- PdSr2Zn3 in Pmm2, #25: r2SCAN Sr 4d partial density of states at the Fermi level per eV per Sr atom 0.70, Pd 4d partial density of states at the Fermi level per eV per Pd atom 0.13, Zn 3d partial density of states at the Fermi level per eV per Zn atom 0.006
- Ge2La3Ni in Pnma, #62: r2SCAN La 5d partial density of states at the Fermi level per eV per La atom 0.42, La 4f partial density of states at the Fermi level per eV per La atom 0.041, Ni 3d partial density of states at the Fermi level per eV per Ni atom 0.20, Ge 4s partial density of states at the Fermi level per eV per Ge atom 0.008, Ge 4p partial density of states at the Fermi level per eV per Ge atom 0.19
- Fe5Ti6W in Immm, #71: r2SCAN Ti 3d partial density of states at the Fermi level per eV per Ti atom 0.46, W 5d partial density of states at the Fermi level per eV per W atom 0.68, Fe 3d partial density of states at the Fermi level per eV per Fe atom 0.77
- ScRhSb in Pnma: r2SCAN Sc 3d partial density of states at the Fermi level per eV per Sc atom 0.50, Rh 4d partial density of states at the Fermi level per eV per Rh atom 0.43, Sb 5s partial density of states at the Fermi level per eV per Sb atom 0.013, Sb 5p partial density of states at the Fermi level per eV per Sb atom 0.26
- In7Zn in Fm-3m, #225: r2SCAN Zn 3d partial density of states at the Fermi level per eV per Zn atom 0.005, In 5s partial density of states at the Fermi level per eV per In atom 0.13, In 5p partial density of states at the Fermi level per eV per In atom 0.27
- GaNiTe2 in I-42d, #122: r2SCAN+rVV10 Ni 3d partial density of states at the Fermi level per eV per Ni atom 1.18, Ga 4s partial density of states at the Fermi level per eV per Ga atom 0.031, Ga 4p partial density of states at the Fermi level per eV per Ga atom 0.12, Te 5s partial density of states at the Fermi level per eV per Te atom 0.026, Te 5p partial density of states at the Fermi level per eV per Te atom 0.35
- AuPd6SbSr2 in C2/m, #12: r2SCAN Sr 4d partial density of states at the Fermi level per eV per Sr atom 0.17, Pd 4d partial density of states at the Fermi level per eV per Pd atom 0.24, Au 5d partial density of states at the Fermi level per eV per Au atom 0.074, Sb 5s partial density of states at the Fermi level per eV per Sb atom 0.061, Sb 5p partial density of states at the Fermi level per eV per Sb atom 0.61
- V5Mn4P4 in I4/m: r2SCAN V 3d partial density of states at the Fermi level per eV per V atom 1.03, Mn 3d partial density of states at the Fermi level per eV per Mn atom 0.74, P 3p partial density of states at the Fermi level per eV per P atom 0.065
- As3Sb in R-3m, #166: r2SCAN+rVV10 Sb 5s partial density of states at the Fermi level per eV per Sb atom 0.017, Sb 5p partial density of states at the Fermi level per eV per Sb atom 0.15, As 4s partial density of states at the Fermi level per eV per As atom 0.022, As 4p partial density of states at the Fermi level per eV per As atom 0.073
- AcGa2PdPt2 in P-3m1, #164: r2SCAN Ac 6d partial density of states at the Fermi level per eV per Ac atom 0.44, Ac 5f partial density of states at the Fermi level per eV per Ac atom 0.080, Pd 4d partial density of states at the Fermi level per eV per Pd atom 0.18, Pt 5d partial density of states at the Fermi level per eV per Pt atom 0.16, Ga 4s partial density of states at the Fermi level per eV per Ga atom 0.046, Ga 4p partial density of states at the Fermi level per eV per Ga atom 0.39
- Sr2Ag3Ga5 in P-4m2: r2SCAN Sr 4d partial density of states at the Fermi level per eV per Sr atom 0.35, Ag 4d partial density of states at the Fermi level per eV per Ag atom 0.057, Ga 4s partial density of states at the Fermi level per eV per Ga atom 0.052, Ga 4p partial density of states at the Fermi level per eV per Ga atom 0.36
- V6Ge2B in P-62m: r2SCAN V 3d partial density of states at the Fermi level per eV per V atom 0.78, Ge 4s partial density of states at the Fermi level per eV per Ge atom 0.008, Ge 4p partial density of states at the Fermi level per eV per Ge atom 0.12, B 2p partial density of states at the Fermi level per eV per B atom 0.065
- CuGePZr in P4/nmm, #129: r2SCAN Zr 4d partial density of states at the Fermi level per eV per Zr atom 0.23, Cu 3d partial density of states at the Fermi level per eV per Cu atom 0.029, Ge 4s partial density of states at the Fermi level per eV per Ge atom 0.019, Ge 4p partial density of states at the Fermi level per eV per Ge atom 0.076, P 3p partial density of states at the Fermi level per eV per P atom 0.065
- Pd3V in P63/mmc, #194: r2SCAN V 3d partial density of states at the Fermi level per eV per V atom 1.58, Pd 4d partial density of states at the Fermi level per eV per Pd atom 0.32
- Cd7Th6 in Pbam, #55: r2SCAN Th 6d partial density of states at the Fermi level per eV per Th atom 0.95, Th 5f partial density of states at the Fermi level per eV per Th atom 0.25, Cd 4d partial density of states at the Fermi level per eV per Cd atom 0.013
- Ag2Ga2Al3 in P-1: r2SCAN Ag 4d partial density of states at the Fermi level per eV per Ag atom 0.071, Ga 4s partial density of states at the Fermi level per eV per Ga atom 0.11, Ga 4p partial density of states at the Fermi level per eV per Ga atom 0.29, Al 3p partial density of states at the Fermi level per eV per Al atom 0.23